Computed values

Compound & Space group & System & Theory & Remark & Result \\
\hline
AlN & P63mc & Ge on Al's site at the threading screw (c-type) dislocation, Burgers vector [0001], line along [0001], lowest core structure found, one defect per 10.0 Å of line & DFT-r2SCAN & - & Ge nearest-neighbour distance at the dislocation core (q = +1) 1.79 Å; Löwdin Q(Ge), core site, charge state +1 1.26 e; distance of the lowest-energy site from the dislocation core centre, charge state +1 2.5 Å; excess Voronoi volume of its most stable site in the clean dislocation core, for charge state +1 -2.9 % \\
an extra Ge atom in amorphous SiOCN with 11% H & - & charge 0, mean over cells' lowest sites & DFT-r2SCAN & this method missed its lab check; the glass is a bond-switching model & first-neighbour distance of the Ge atom 1.72 Å \\
AlSb (aluminium antimonide) & F4̄3m, no. 216 & substitutional Ge on the Al site at the Al-core 90° Shockley partial, Burgers vector 1/6⟨112⟩, line along ⟨110⟩, glide plane (111), core structure: glide set, with the double-period reconstruction, one defect per 17.5 Å of line & DFT-r2SCAN & - & Ge nearest-neighbour distance at the dislocation core (q = +1) 2.62 Å; Löwdin Q(Ge), core site, charge state +1 -0.11 e; distance of the lowest-energy site from the dislocation core centre, charge state +1 3.1 Å; excess Voronoi volume of its most stable site in the clean dislocation core, for charge state +1 1.4 % \\